Simulation summary

When the reaction Ru(acac)3(g) + 24 N2O(g) → Ru(s) + 15 CO2(g) + 21/2 H2(g) + 24 N2(g) (acac: acetylacetonate) is calculated with r2SCAN+rVV10//rev-vdW-DF2 (remark: this method missed its lab check, putting depositions too far uphill), the reaction energy (electronic) is -53.59 eV, the Gibbs free energy of reaction at 200 °C and 1 bar partial pressure of each gas is -72.80 eV, the Gibbs free energy of reaction at 300 °C and 1 bar partial pressure of each gas is -76.15 eV and the Gibbs free energy of reaction at 400 °C and 1 bar partial pressure of each gas is -79.56 eV.

When the reaction Ta(N(CH3)2)5(g) + 4 SiH3Cl(g) → TaSi2(s) + 2 SiH2Cl2(g) + 5 CH3NCH2(g) + 13/2 H2(g) is calculated with rev-vdW-DF2 (remark: this method missed its lab check, putting depositions too far uphill), the reaction energy (electronic) is 5.07 eV, the Gibbs free energy of reaction at 200 °C and 1 bar partial pressure of each gas is -1.53 eV, the Gibbs free energy of reaction at 300 °C and 1 bar partial pressure of each gas is -2.69 eV and the Gibbs free energy of reaction at 400 °C and 1 bar partial pressure of each gas is -3.87 eV.

We ran rev-vdW-DF2 on the gas-to-solid reaction forming one NiSi2(s) from Ni(PF3)4(g) and 2 SiH3Cl(g), with 4 PF3(g), 2 H2(g) and 2 HCl(g) as by-products (remark: this method missed its lab check, putting depositions too far uphill) and found that its reaction energy (electronic) is 1.98 eV, its Gibbs free energy of reaction at 200 °C and 1 bar partial pressure of each gas is -1.58 eV, its Gibbs free energy of reaction at 300 °C and 1 bar partial pressure of each gas is -2.25 eV and its Gibbs free energy of reaction at 400 °C and 1 bar partial pressure of each gas is -2.92 eV.

We ran r2SCAN+rVV10//rev-vdW-DF2 on the conversion of Mo(PF3)6(g) + 2 O3(g) into elemental Mo(s) + 6 POF3(g) (remark: this method missed its lab check, putting depositions too far uphill) and found that its reaction energy (electronic) is -18.01 eV, its Gibbs free energy of reaction at 200 °C and 1 bar partial pressure of each gas is -20.02 eV, its Gibbs free energy of reaction at 300 °C and 1 bar partial pressure of each gas is -20.43 eV and its Gibbs free energy of reaction at 400 °C and 1 bar partial pressure of each gas is -20.82 eV.

We ran rev-vdW-DF2 on the reaction N2H4(g) → 2 H2(g) + N2(g) (remark: not checked against measurements) and found that its reaction energy (electronic) is -0.21 eV, its Gibbs free energy of reaction at 200 °C and 1 bar partial pressure of each gas is -1.88 eV, its Gibbs free energy of reaction at 300 °C and 1 bar partial pressure of each gas is -2.13 eV and its Gibbs free energy of reaction at 400 °C and 1 bar partial pressure of each gas is -2.38 eV.

We ran optB88-vdW//rev-vdW-DF2 on the reaction 3/2 Zn(C2H5)2(g) + 1/2 [IrCl3]2(g) → Ir(s) + 3/2 ZnCl2(g) + 3/2 C2H4(g) + 3/2 C2H6(g) (remark: this method missed its lab check, putting depositions too far uphill) and found that its reaction energy (electronic) is -4.02 eV, its Gibbs free energy of reaction at 200 °C and 1 bar partial pressure of each gas is -5.59 eV, its Gibbs free energy of reaction at 300 °C and 1 bar partial pressure of each gas is -5.90 eV and its Gibbs free energy of reaction at 400 °C and 1 bar partial pressure of each gas is -6.20 eV.

When the reaction RuH2(PF3)4(g) + SiH3N(CH3)2(g) → RuSi(s) + 4 PF3(g) + CH3NCH2(g) + 3 H2(g) is calculated with r2SCAN+rVV10//rev-vdW-DF2 (remark: this method missed its lab check, putting depositions too far uphill), the reaction energy (electronic) is 3.32 eV, the Gibbs free energy of reaction at 200 °C and 1 bar partial pressure of each gas is -1.22 eV, the Gibbs free energy of reaction at 300 °C and 1 bar partial pressure of each gas is -2.05 eV and the Gibbs free energy of reaction at 400 °C and 1 bar partial pressure of each gas is -2.88 eV.

We ran RPBE//rev-vdW-DF2 on the reaction TiCpCl3(g) + 10 SiHCl3(g) → TiSi2(s) + 7 SiCl4(g) + SiCl2(g) + 5/2 C2H4(g) + H2(g) + 3 HCl(g) (remark: this method missed its lab check, putting depositions too far uphill) and found that its reaction energy (electronic) is 4.48 eV, its Gibbs free energy of reaction at 200 °C and 1 bar partial pressure of each gas is 2.77 eV, its Gibbs free energy of reaction at 300 °C and 1 bar partial pressure of each gas is 2.40 eV and its Gibbs free energy of reaction at 400 °C and 1 bar partial pressure of each gas is 2.03 eV.

We ran optB88-vdW//rev-vdW-DF2 on the reaction MoCl5(g) + 13/2 Si2Cl6(g) → MoSi2(s) + 11 SiCl4(g) (remark: this method missed its lab check, putting depositions too far uphill) and found that its reaction energy (electronic) is -4.25 eV, its Gibbs free energy of reaction at 200 °C and 1 bar partial pressure of each gas is -5.96 eV, its Gibbs free energy of reaction at 300 °C and 1 bar partial pressure of each gas is -6.26 eV and its Gibbs free energy of reaction at 400 °C and 1 bar partial pressure of each gas is -6.55 eV.

We ran rev-vdW-DF2 on the reaction Rh(cod)Cp(g) + 1/4 CH3OH(g) → Rh(s) + cod(g) + CpH(g) + 1/4 CO(g) (cod: 1,5-cyclooctadiene) (remark: this method missed its lab check, putting depositions too far uphill) and found that its reaction energy (electronic) is 0.65 eV, its Gibbs free energy of reaction at 200 °C and 1 bar partial pressure of each gas is -0.31 eV, its Gibbs free energy of reaction at 300 °C and 1 bar partial pressure of each gas is -0.50 eV and its Gibbs free energy of reaction at 400 °C and 1 bar partial pressure of each gas is -0.68 eV.

We ran rev-vdW-DF2 on the reaction 2 Rh(acac)3(g) + 15/2 Al(CH3)2Cl(g) → Rh2Al5(s) + 5/2 AlCl3(g) + 6 CH3CHCH2(g) + 6 C2H4(g) + 3/2 C2H2(g) + 12 CO(g) + 12 H2(g) (acac: acetylacetonate) (remark: this method missed its lab check, putting depositions too far uphill) and found that its reaction energy (electronic) is 23.75 eV, its Gibbs free energy of reaction at 200 °C and 1 bar partial pressure of each gas is 0.45 eV, its Gibbs free energy of reaction at 300 °C and 1 bar partial pressure of each gas is -3.67 eV and its Gibbs free energy of reaction at 400 °C and 1 bar partial pressure of each gas is -7.77 eV.

When the reaction Co(acac)3(g) + 13/2 SiH2Cl2(g) → CoSi2(s) + 9/2 SiCl2(g) + 9/2 C2H2(g) + 6 CO(g) + 21/2 H2(g) + 4 HCl(g) (acac: acetylacetonate) is calculated with r2SCAN+rVV10//rev-vdW-DF2 (remark: this method missed its lab check, putting depositions too far uphill), the reaction energy (electronic) is 32.41 eV, the Gibbs free energy of reaction at 200 °C and 1 bar partial pressure of each gas is 14.71 eV, the Gibbs free energy of reaction at 300 °C and 1 bar partial pressure of each gas is 11.57 eV and the Gibbs free energy of reaction at 400 °C and 1 bar partial pressure of each gas is 8.42 eV.

When the reaction 2 Al(C2H5)3(g) + 1/2 [NiCl2]2(g) → Ni(s) + 2 Al(C2H5)2Cl(g) + C2H4(g) + C2H6(g) is calculated with optB88-vdW//rev-vdW-DF2 (remark: this method missed its lab check, putting depositions too far uphill), the reaction energy (electronic) is -3.11 eV, the Gibbs free energy of reaction at 200 °C and 1 bar partial pressure of each gas is -3.95 eV, the Gibbs free energy of reaction at 300 °C and 1 bar partial pressure of each gas is -4.12 eV and the Gibbs free energy of reaction at 400 °C and 1 bar partial pressure of each gas is -4.28 eV.

We ran optB88-vdW//rev-vdW-DF2 on the reaction IrH(PF3)4(g) + 5/2 [AlI3]2(g) + 13 H2(g) → IrAl(s) + 4 AlF3(g) + 4 PH3(g) + 15 HI(g) (remark: this method missed its lab check, putting depositions too far uphill) and found that its reaction energy (electronic) is 7.34 eV, its Gibbs free energy of reaction at 200 °C and 1 bar partial pressure of each gas is 1.01 eV, its Gibbs free energy of reaction at 300 °C and 1 bar partial pressure of each gas is -0.19 eV and its Gibbs free energy of reaction at 400 °C and 1 bar partial pressure of each gas is -1.34 eV.

When the reaction [RuCl2(CO)3]2(g) + 10 SiH3Cl(g) → Ru2Si3(s) + 7 SiCl2(g) + 6 CO(g) + 15 H2(g) is calculated with RPBE//rev-vdW-DF2 (remark: this method missed its lab check, putting depositions too far uphill), the reaction energy (electronic) is 8.54 eV, the Gibbs free energy of reaction at 200 °C and 1 bar partial pressure of each gas is -3.22 eV, the Gibbs free energy of reaction at 300 °C and 1 bar partial pressure of each gas is -5.41 eV and the Gibbs free energy of reaction at 400 °C and 1 bar partial pressure of each gas is -7.61 eV.

When the reaction WO2Cl2(g) + 5/2 Si2H6(g) → WSi2(s) + SiCl2(g) + 2 SiO(g) + 15/2 H2(g) is calculated with optB88-vdW//rev-vdW-DF2 (remark: this method missed its lab check, putting depositions too far uphill), the reaction energy (electronic) is 2.09 eV, the Gibbs free energy of reaction at 200 °C and 1 bar partial pressure of each gas is -2.06 eV, the Gibbs free energy of reaction at 300 °C and 1 bar partial pressure of each gas is -2.84 eV and the Gibbs free energy of reaction at 400 °C and 1 bar partial pressure of each gas is -3.63 eV.

When the reaction RuCl2(CO)3(g) + 4 [AlH(CH3)2]2(g) → RuAl6(s) + 2 AlCl(g) + 3 CO(g) + 4 H2(g) + 16 CH3(g) is calculated with RPBE//rev-vdW-DF2 (remark: this method missed its lab check, putting depositions too far uphill), the reaction energy (electronic) is 29.38 eV, the Gibbs free energy of reaction at 200 °C and 1 bar partial pressure of each gas is 14.54 eV, the Gibbs free energy of reaction at 300 °C and 1 bar partial pressure of each gas is 11.85 eV and the Gibbs free energy of reaction at 400 °C and 1 bar partial pressure of each gas is 9.19 eV.